Calculated properties

* Tl_i in a-SiN:H ([H] = 20 at.%), ensemble mean over amorphous models, lowest-energy site in each: r²SCAN (remark: not checked against measurements; the glass is a bond-switching model; the guest binds to a flaw of the glass in some cells) (3+/+) level relative to the valence band maximum 0.40 eV, (+/0) level relative to the valence band maximum 2.87 eV
* reaction Al(CH₃)₂I* → Al(CH₃)I* + CH₃* on Al-terminated γ-TiAl(110): rev-vdW-DF2 (remark: a reactant or product has no intact minimum) dTS(Al-C), breaking bond 2.51 Å, magnitude of the imaginary frequency at the transition state in the rigid-slab approximation 80 1/cm, Bader charge on the adsorbate in the transition state (net) -1.13 e
* amorphous phase of Si₄O₅N₂, reaction Si-O + NH3 → Si-NH2 + H-O of one molecule with one Si-O bond, scission of a representative 1.61 Å bond, with 3 O and 1 N around the attacked silicon and 2 Si subtending 131° at the leaving oxygen: r2SCAN on r2SCAN+rVV10 geometries (remark: not checked against measurements; a learned potential made the glass) energy of the pre-reaction complex relative to the gas-phase molecule and the bare glass 0.33 eV
* gas-phase ion-pair formation e⁻ + SnH3(NEt2) → SnH2(NEt2)⁺ + H⁻ + e⁻: ωB97M-V//ωB97X-D3(BJ) (remark: not checked against measurements) thermochemical threshold at 0 K 8.75 eV
* F2 adsorbed on bare MgO(100), coverage 0.71 per nm², reacted: split into 2 × F (on Mg), 1 F-F bond opened: HSE06-D3//r2SCAN+rVV10 (remark: not checked against measurements) energy of reactive adsorption from the gas phase, negative for exothermic adsorption -4.17 eV
* H₃O⁺-assisted cleavage of the Si–N bond of SiF₃-NHSiH₃ (a Si3N4 model cluster) by HF in water, explicit solvation by 3 extra waters, 1 molar etchant in preassociated form, associative channel: DLPNO-CCSD(T)/CBS//B3LYP-D4 plus ωB97M-V/SMD solvation (remark: this method missed its lab check; in ωB97M-V/SMD it lies below a neighboring minimum, so is no barrier from that side) Gibbs free energy change from the isolated reactants to the second transition state (hydrogen transfer) at 25 °C 24.2 kJ/mol
* reaction HF* + O* → OH* + F* on Al-terminated θ-CuAl2(001): harmonic transition-state theory on RPBE//rev-vdW-DF2 300 °C reverse rate constant per site at unit coverages, log10(k/s⁻¹) 0.9
* interface-adjacent O vacancy for o-Hf₀.₅Zr₀.₅O₂(100) on a-SiO₂, 5.0 Å into the amorphous SiO2 from interface 1, total charge 0, reaction: Si-Si + H2 → Si-H + H-Si: r²SCAN (remark: one path at one site in one model; may include a change elsewhere in the stack; not checked against measurements) forward energy barrier 1.99 eV, ETS − EFS 2.84 eV, ΔE = E_final − E_initial -0.85 eV
* clean Cu(111) surface, reaction FC6H4NH2 → C6H5FN* + H* (by N-H scission), surface cell area 0.88 nm²: r2SCAN+rVV10 (remark: this method missed its lab check on barriers) activation energy Ea referenced to the adsorbed state 1.48 eV, ΔE‡ relative to the separated reactants 0.30 eV
* amorphous In-Ga-Zn oxide (In:Ga:Zn = 1:3:2), Ga atom (bonded to 4 O at 1.84 to 1.93 Å), defect-free, quenched sample 2: r²SCAN (remark: such values missed their lab check; a learned potential made the glass) ⁷¹Ga quadrupole coupling C_Q (eQV_zz/h) 15.8 MHz, electric field gradient asymmetry parameter 0.85
* the aqueous cleavage of the Si-O bond of SiF3-OB(OH)3⁻ (a cluster model of borosilicate glass) by water, 3 further explicit waters, in pure water, associative path: r2SCAN-D4/SMD//B3LYP-D4 (remark: this method missed its lab check; in ωB97M-V/SMD it lies below a neighboring minimum, so is no barrier from that side) Gibbs free energy change from the isolated reactants to the second transition state (hydrogen transfer) at 25 °C 6.4 kJ/mol
* OH(ads) on bare monoclinic-phase HfO₂(1̄11), not dissociated, surface concentration 0.76E14 cm-2: r2SCAN+rVV10 deformation energy of the surface 2.54 eV, energy cost of distorting the adsorbate from its free geometry to its adsorbed geometry 0.00 eV, interaction energy between the deformed adsorbate and the deformed surface -4.56 eV, nonlocal dispersion component of E_ads -0.16 eV, change in zero-point energy upon adsorption 0.16 eV, ω_max of the adsorbate (harmonic) 3775 1/cm